crystal  space group  system  theory  result
In3GaPSb3  R3m  at 0.5 GPa  r²SCAN  calculated band gap 0.00 eV
CaSn2O5  C2/c  -  r2SCANh  calculated band gap 3.12 eV
Sc2AsSe  Pmmn  -  PBEsol  elastic Debye temperature 406.0 K
NaCaLaF6  P3  -3% biaxial strain in the (0001) plane, other dimensions held  PBEsol  energy relative to the unstrained cell 13.36 meV/atom; mean in-plane stress, positive in tension -5.806 GPa